First-principles data

PET-OMat-S (machine-learned potential) predicts that ordered Si0.5Sn0.5 [#216] has a relative energy E_rel (reference: P3m1 structure) of -1.06 meV atom⁻¹.
PBEsol predicts that 4H-zinc sulfide (initial space group P63mc) has a relative energy E_rel (reference: P3m1 structure) of 0.81 meV atom⁻¹.